DFT results

As3Ga3Y10 in No. 189; HSE; density of states N(E) averaged over approximately EF ± 0.4 eV 0.453 states/eV per atom; Voigt–Reuss–Hill shear modulus 51.52 GPa; E_Hill 124.3 GPa; elastic stiffness constant C11 161.6 GPa; elastic stiffness constant C12 42.12 GPa; elastic stiffness constant C13 30.42 GPa
Zr3ZnIn2 in P4/mmm, Ag substituting for In, 1 in 18; HSE; density of states N(E) averaged over approximately EF ± 0.4 eV 0.609 states/eV per atom
Nb5Te4 in No. 87, Ge dopant on a Nb site (Ge_Nb) (12-fold site), substitution level 1/15; HSE (remark: doubtful: the cells may differ in a second way, such as a distortion that only some of them made, so their differences needn't come from the stated change); density of states N(E) averaged over approximately EF ± 0.4 eV 0.196 states/eV per atom
MnAl10Au2 in C2/m, far pair; r²SCAN; density of states N(E) averaged over approximately EF ± 0.4 eV 0.373 states/eV per atom; spin polarization near the Fermi level -28.34 %; net spin magnetization integrated over the cell 2.379 Bohr magnetons; maximum site-projected spin moment 2.706 Bohr magnetons
Ag5In2Sn in No. 47, Zn dopant on an In site (Zn_In), dopant: Zn, 12.5%; r²SCAN+SOC; density of states N(E) averaged over approximately EF ± 0.4 eV 0.294 states/eV per atom
AuCuO2 in No. 98; HISS; density of states N(E) averaged over approximately EF ± 0.4 eV 0.026 states/eV per atom
Nb5Ta6 in No. 12; r²SCAN; density of states N(E) averaged over approximately EF ± 0.4 eV 1.300 states/eV per atom
AlCa2Zn3 in No. 194; r²SCAN-L; density of states N(E) averaged over approximately EF ± 0.4 eV 0.398 states/eV per atom